r²SCAN+rVV10 run on ferroelectric t-PbZr0.5Ti0.5O3(001) (P4mm) between (001)-oriented vanadium plates with no voltage across them, 16 cation planes thick, ending in (Zr,Ti)O2 below and PbO above, ordered alloy, bcc V strained to fit the film, single domain, polarized toward the top interface, planes counted from the interface that the polarization points away from (remark: not checked against measurements; the electrode is strained by up to 5.3%) finished: out-of-plane polar cation–anion displacement in cation layer 13 = 0.38 Å, out-of-plane polar cation–anion displacement in cation layer 14 = 0.47 Å, out-of-plane polar cation–anion displacement in cation layer 15 = 0.41 Å, out-of-plane polar cation–anion displacement in cation layer 16 = 0.23 Å